Simulation summary

When PNbO4 [Cmmm] is calculated with LDA (remark: doubtful), the density of states within about 0.2 eV of the Fermi energy is 0.098 states/eV per atom.